First-principles data

With hybrid DFT (HSE06), we obtain for IrRuY [Imma] a computed E_g of 0.00 eV.
Calculations on Sn2TeSe6 [P-31m] with PET-OMat-S+D3(BJ) (machine-learned potential) yield a B_0 of 33 GPa.
With DFT-LDA, we obtain for NbInMg2O6 [R3] an enthalpy of formation of -2.83 eV per atom.
Calculations on SnPb3O6 [R-3] with DFT (PBEsol) yield an effective mass of electrons of 1.81 m₀.
With optB88-vdW, we obtain for AlPt4Ti [Cmmm] a density of electronic states g(E) within roughly 0.2 eV on either side of the Fermi level of 0.438 states/eV per atom.
Calculations on NiFeLaSi2 [I-4m2] with MACE-MPA-0 (machine-learned potential) (remark: without LO-TO splitting) yield a maximum zone-center phonon frequency (no LO-TO splitting) of 327 cm⁻¹.
Calculations on AlCo2Ge2 [P-3m1] (+2% biaxial strain in the (0001) plane, other dimensions held) with DFT (PBEsol) (remark: without LO-TO splitting) yield a maximum zone-center phonon frequency (no LO-TO splitting) of 329 cm⁻¹.
Calculations on Ca4SeSF4 [Cmmm] with BEEF-vdW yield an ω_max(Γ) of the simulation cell of 383.9 cm⁻¹.
Calculations on WRuNi2 [I-4m2] with hybrid DFT (HSE06) yield a Debye temperature from elastic wave velocities of 431.3 K.
Calculations on NaZnSH [R-3m] with MS0 yield an enthalpy of formation of -0.70 eV per atom.
Calculations on Ag2SnF6 [P-31m] with DFT (r2SCAN) yield an enthalpy of formation of -2.07 eV per atom.
Calculations on NbPtCu4 [F-43m] (-1.6% biaxial strain in the (110) plane) with DFT (PBEsol) yield a minimum optical phonon frequency ω_min at the Γ point (imaginary modes negative) of 98.77 cm⁻¹.
Calculations on Sn2CaSrTeS3 [Pm] with MS-B86bl yield an enthalpy of formation of -1.09 eV per atom.
Calculations on LiBGeO4 [I-4] (on the lattice of LiBSiO4) with hybrid DFT (HSE06) yield a mean distance to the closest neighbouring atom of 1.567 Å and an average distance from the Ge site to its 4 nearest neighbors of 1.741 Å.
Calculations on FeIr3 [P4/mmm] (+2.4% biaxial strain in the (110) plane) with DFT (PBEsol) yield a V/N of 13.9 A^3/atom.
Calculations on ZrIn2Cl6 [P-3m1] with rVV10 yield a V/N of 27.3 A^3/atom.
With DFT-LDA, we obtain for PbSnMg2S2Se2 [Cm] (remark: doubtful: it includes the strain energy of another functional's geometry) an enthalpy of formation of -0.91 eV per atom.
With hybrid DFT (HSE06), we obtain for NiCoZrSi2 [I-4m2] (-1% uniaxial strain along [001]) (remark: without LO-TO splitting) a maximum zone-center phonon frequency (no LO-TO splitting) of 499 cm⁻¹.
With DFT (PBEsol), we obtain for CdZnSeTe [P3m1] (-1.5% biaxial strain in the (0001) plane) an elastic strain energy of 3.515 meV/atom and a direction-averaged in-plane stress σ_ip (positive for tension) of -1.362 GPa.
With MS-PBEl, we obtain for Heusler GaMnCo2 [Fm-3m] (+3% uniaxial strain along [111]) a V/N of 11.6 A^3/atom.
Calculations on Al8AuPt3 [Pm-3m] with DFT (r2SCAN) yield a density of electronic states g(E) within roughly 0.4 eV on either side of the Fermi level of 0.354 states/eV per atom and an ω_max(Γ) of the simulation cell of 329.8 cm⁻¹.
With DFT (PBEsol), we obtain for Cu3ScLuLa [I4/mmm] (remark: without LO-TO splitting) a maximum zone-center phonon frequency (no LO-TO splitting) of 201 cm⁻¹.
Calculations on ReRh2 [Cmcm] (at 5 GPa) with r2SCAN+SOC yield a V/N of 13.7 A^3/atom.
Calculations on β1-Cu3Al [Fm-3m] (+1% uniaxial strain along [001]) with DFT (r2SCAN) yield a computed E_g of 0.00 eV.